Simulation summary

formula & system & method & remark & result \\
\hline
Si(100)-(2×1):F with one F on each dimer atom & etch step (*Ge)(*Si)SiF2 + F2(g) → (*Si)SiF3 + *GeF (F2 breaking the Si-Ge back bond; once the site has reacted with 1 F2; Ge in place of one of the site's Si neighbours), A = 1.18 nm² per surface cell & rev-vdW-DF2//r2SCAN+rVV10 & not checked against measurements; a ligand bridges two atoms, which the equation doesn't show & reaction energy with the separated reactants as the zero of energy -6.56 eV \\
gas-phase reaction Mo(NtBu)2(NMe2)2 + HF → Mo(NtBu)2F(NMe2) + HNMe2 & - & PBE0-D3(BJ) & not checked against measurements & enthalpy of reaction at 298 K -55.3 kJ mol⁻¹; reaction entropy change at 298 K, 1 bar 31 J/(mol K) \\
Cu substituting for Sc at the Σ3 (112)[1$\bar{1}$0] symmetric tilt grain boundary in L1_2 Al$_{3}$Sc & one solute per 1.64 nm² of boundary area & RPBE & not checked against measurements; the cut leaves faces that lie above the crystal's plain ones & ΔW$_{sep}$ per solute atom (Rice-Wang), solute at the most stable site of either fracture surface, negative for embrittlement -0.75 eV \\
wurtzite Al0.75Sc0.25N with Si on 6.25% of the cation sites and compensating vacancies on 2.08% of the cation sites & (0001) film at 0% biaxial strain, one quasi-random Al32Sc12Si3N48 cell & r2SCAN+rVV10 & not checked against measurements & unit-cell parameter a 3.212 Å; lattice constant c 4.992 Å \\
HfO$_{2}$ (polar orthorhombic Pca2₁) doped with Al on 6.25% of the cation sublattice and charge-balanced by vacancies on 1.56% of O sites & (111) film, +1% biaxial strain, Hf$_{30}$Al$_{2}$O$_{63}$ SQS cell, single domain, axis 1 = long axis, axis 3 ∥ P (fluorite reference) & DFT (PBEsol) & not checked against measurements & stiffness matrix element C11 305 GPa; stiffness matrix element C22 368 GPa; stiffness matrix element C33 382 GPa; stiffness matrix element C23 123 GPa; stiffness matrix element C13 90 GPa; stiffness matrix element C12 112 GPa \\
rutile-structured TiO$_{2}$ & (100) film at -0.5% biaxial strain, space group Pnnm & HSE06 on r2SCAN+rVV10 geometries & not checked against measurements & theoretical bandgap 3.42 eV \\
abstraction reaction MoO$_{2}$Cl$_{2}$ + H → MoO$_{2}$Cl + HCl in the gas phase & - & transition-state theory with Eckart tunneling on ωB97M-V//ωB97X-D3(BJ) & not checked against measurements; a lower saddle may exist & base-10 logarithm of the limiting high-pressure rate constant k$_{∞}$ in cm³ molecule⁻¹ s⁻¹ at 100 °C -13.4; base-10 logarithm of the limiting high-pressure rate constant k$_{∞}$ in cm³ molecule⁻¹ s⁻¹ at 200 °C -12.8; base-10 logarithm of the limiting high-pressure rate constant k$_{∞}$ in cm³ molecule⁻¹ s⁻¹ at 300 °C -12.4; base-10 logarithm of the limiting high-pressure rate constant k$_{∞}$ in cm³ molecule⁻¹ s⁻¹ at 400 °C -12.1 \\
gas-phase reaction GaEt3(NHMe2) → GaEt3 + HNMe2 & - & a collision-limit estimate on PBE0-D3(BJ) & not checked against measurements & maximum possible log10 k∞ at 200 °C, k∞ in s⁻¹ 9.8; maximum possible log10 k∞ at 300 °C, k∞ in s⁻¹ 11.3; maximum possible log10 k∞ at 400 °C, k∞ in s⁻¹ 12.3 \\
the gas-phase dissociation GeF3(NH2) → GeF3 + NH2 & - & PBE0-D3(BJ)//ωB97X-D3(BJ) & not checked against measurements & energy required to break the bond at T = 0 K 3.73 eV \\
reaction MoH2Cp2(g) + 3 SiH2I2(g) → MoSi2(s) + SiI2(g) + 5 C2H2(g) + 4 H2(g) + 4 I(g) & - & r2SCAN+rVV10//rev-vdW-DF2 & this method missed its lab check, putting depositions too far uphill & electronic energy change of the reaction, ΔE 18.30 eV; Gibbs free energy of reaction at 200 °C and 1 bar partial pressure of each gas 11.34 eV; Gibbs free energy of reaction at 300 °C and 1 bar partial pressure of each gas 10.02 eV; Gibbs free energy of reaction at 400 °C and 1 bar partial pressure of each gas 8.68 eV \\
amorphous Al$_{2}$O$_{3}$ with 7.2 OH/nm² & H2 adsorbed on a full inhibitor layer of acetic acid (bound by AcOH + OH* → C2H3O2* + H2O; 5.4 per nm²), slab cell with a surface area of 1.11 nm² & transition-state theory on ωB97M-V//r2SCAN+rVV10 & r2SCAN+rVV10 missed its lab check on layers' densities and losses; one patch of a glass that a learned potential made; the reference surface relaxed to a lower form; the slab has a lower form & decadic logarithm of the molecular desorption rate constant in s⁻¹ at 150 °C 12.7; decadic logarithm of the molecular desorption rate constant in s⁻¹ at 250 °C 12.8; decadic logarithm of the molecular desorption rate constant in s⁻¹ at 350 °C 12.8; decadic logarithm of the molecular desorption rate constant in s⁻¹ at 450 °C 12.8 \\
SF$_{6}$ on 1 ML H-capped 4H-SiC(0001) (one H atop each top Si) & undissociated, 1.02 molecules/nm² & HSE06-D3//r2SCAN+rVV10 & not checked against measurements & adsorption energy, defined as E(adsorbate/surface) − E(surface) − E(free adsorbate) -0.20 eV \\